Simulation summary

Calculations on a sheet of Zr3S5Te (P31m) (1 layer) with r2SCAN+D3(BJ) yield an E_vac − E_VBM of 6.2 eV.